First-principles data

Within r2SCAN+D4, monoclinic As2O3 (P21, monoclinic) is found to have a theoretical least direct gap of 3.97 eV. In experiments on As2O3 (monoclinic, P21/c), the band gap is 4.0 eV.

AlTaO4 (Pnc2) was studied in r²SCAN, where its bulk modulus equals 224 GPa.

tetragonal Sr2CuMnO3S (P4/nmm, tetragonal) was studied in r²SCAN (remark: the magnetic order is undecided), where its net moment equals 0.5 μB per atom.

Within HSE, NaMgAs (F-43m) is found to have a theoretical least direct gap of 1.74 eV.

Within DD-RSH-CAM, orthorhombic BeSiN2 (Pna21, orthorhombic) is found to have a theoretical excess of the least direct gap over the band gap by DD-RSH-CAM of 0.17 eV.

Within r2SCAN+rVV10, RaThF6 (R-3) is found to have a net moment of 0.0 μB per atom.

Within r²SCAN, orthorhombic TaOsAs (Pnma, orthorhombic) is found to have a volume of 15 Å³ per atom.

Within the Bethe-Salpeter equation (on r2SCAN's bands), cubic AlPO4 (I-43m, cubic) is found to have a binding energy of the lowest singlet exciton by the Bethe-Salpeter equation of 2.295 eV, a height of the first bright exciton above the lowest singlet of 1034 meV, a total oscillator strength of the first bright exciton of 0.22 per nm³, a best-polarised oscillator strength of the first bright exciton of 0.2 per nm³ and a height of the lowest singlet exciton above the lowest triplet of 185.2 meV.